First-principles data

| Compound | Space group | System | Theory | Remark | Result |
|---|---|---|---|---|---|
| TaNb2Al | P4/mmm | molybdenum substituting for tantalum, 1 in every 8 substituted | DFT (r2SCAN) | - | density of states N(E) averaged over approximately EF ± 0.4 eV 0.658 states/eV per atom |
| ordered Sr0.5Ca0.5IrSi | P4mm | neutral calcium vacancy, supercell size: 24 atoms | optB86b-vdW | - | density of states N(E) averaged over approximately EF ± 0.4 eV 0.486 states/eV per atom |
| Ti8Al4C3N | P2/m | neutral interstitial nitrogen, supercell size: 32 atoms | DFT (LDA) | - | density of states N(E) averaged over approximately EF ± 0.4 eV 0.415 states/eV per atom |
| NiAl | I41/amd | neutral interstitial oxygen, supercell size: 36 atoms | hybrid DFT (HSE06) | - | density of states N(E) averaged over approximately EF ± 0.4 eV 0.176 states/eV per atom |
| MgLa2Pd3As4 | C222 | silver substituting for palladium (4-fold site), 1 in every 9 substituted | DFT (PBEsol) | - | density of states N(E) averaged over approximately EF ± 0.4 eV 0.317 states/eV per atom |
| W2Ru3Ir3 | P-6m2 | neutral tungsten-on-ruthenium antisite, supercell size: 24 atoms | DFT (PBEsol) | - | density of states N(E) averaged over approximately EF ± 0.4 eV 0.630 states/eV per atom |
| Y2RuFeSi2 | P-4m2 | lead substituting for silicon, 1 in every 8 substituted | DFT (LDA) | - | density of states N(E) averaged over approximately EF ± 0.4 eV 0.810 states/eV per atom |
| V4CrMn3 | P4/mmm | niobium substituting for chromium, 1 in every 4 substituted | BEEF-vdW | doubtful: the average over energy may be far from the value at the Fermi level itself, and can even change the other way | density of states N(E) averaged over approximately EF ± 0.4 eV 0.626 states/eV per atom |
| CoCuAl4 | P3m1 | Si substituting for Al (next to 9 Al and 3 Cu), 1 in 16 | hybrid DFT (HSE06) | doubtful: the cells may be in different spin or electronic states, so their differences needn't come from the stated change | density of states N(E) averaged over approximately EF ± 0.4 eV 0.297 states/eV per atom; spin polarization around the Fermi energy -8.08 %; total magnetic moment per cell 6.108 Bohr magnetons; highest spin magnetic moment among all atomic sites 1.734 Bohr magnetons |
| ScZr4 | C2/m | neutral Zr interstitial, 30-atom cell | hybrid DFT (HSE06) | - | density of states N(E) averaged over approximately EF ± 0.4 eV 1.007 states/eV per atom |
| Ga3Bi | P4mm | germanium substituting for gallium (next to 4 Bi and 4 Ga), 1 in every 24 substituted | DFT (LDA) | - | density of states N(E) averaged over approximately EF ± 0.4 eV 0.440 states/eV per atom |
| La3CuN3 | P4/mmm | neutral interstitial hydrogen, supercell size: 28 atoms | r²SCAN+SOC | - | density of states N(E) averaged over approximately EF ± 0.4 eV 0.189 states/eV per atom |
| Ti2In2N | C2/m | - | DFT (r2SCAN) | - | density of states N(E) averaged over approximately EF ± 0.4 eV 0.509 states/eV per atom |
| Y2ScZn | P4mm | calcium substituting for yttrium (next to 1 Sc, 8 Y and 4 Zn), 1 in every 16 substituted | hybrid DFT (HSE06) | - | density of states N(E) averaged over approximately EF ± 0.4 eV 0.925 states/eV per atom |
| CoPt4Ni3Si8 | Pm | gold substituting for platinum (site 1 of 4), 1 in every 8 substituted | DFT (r2SCAN) | - | density of states N(E) averaged over approximately EF ± 0.4 eV 0.252 states/eV per atom |
| anti-rutile Ti2N | - | cerium substituting for titanium, 12.5% Ce substitution | hybrid DFT (HSE06) | - | density of states N(E) averaged over approximately EF ± 0.4 eV 0.433 states/eV per atom |
| SrPdAu4 | P-6m2 | sodium substituting for strontium, 1 in every 6 substituted | SG4 | doubtful | density of states N(E) averaged over approximately EF ± 0.4 eV 0.236 states/eV per atom |
| Sc2Co3Si | P63/mmc | - | PBEsol+SOC | - | density of states N(E) averaged over approximately EF ± 0.4 eV 0.944 states/eV per atom |
| Ti4AuAg | P4/mmm | neutral titanium-on-gold antisite, supercell size: 24 atoms | DFT (PBEsol) | - | density of states N(E) averaged over approximately EF ± 0.4 eV 0.909 states/eV per atom |
| ScZrP2 | R-3m | Ta substituting for Zr, 1 in 7 | DFT (r2SCAN) | - | density of states N(E) averaged over approximately EF ± 0.4 eV 0.367 states/eV per atom |
| IrGe4 | P3121 | zirconium substituting for iridium, 1 in every 6 substituted | hybrid DFT (HSE06) | - | density of states N(E) averaged over approximately EF ± 0.4 eV 0.247 states/eV per atom |
| CsHg | P-1 | Cd substituting for Hg (9-fold site), 1 in 16 | DFT (PBEsol) | - | density of states N(E) averaged over approximately EF ± 0.4 eV 0.703 states/eV per atom |
| fluorite-type CoSi2 | Fm-3m | Ir substituting for Co, 1 in 8 | DFT (r2SCAN) | - | density of states N(E) averaged over approximately EF ± 0.4 eV 0.333 states/eV per atom |
| Al4Zr2C5 | R-3m | platinum substituting for aluminum (site 2 of 2), 25% Pt substitution | hybrid DFT (HSE06) | - | density of states N(E) averaged over approximately EF ± 0.4 eV 0.100 states/eV per atom |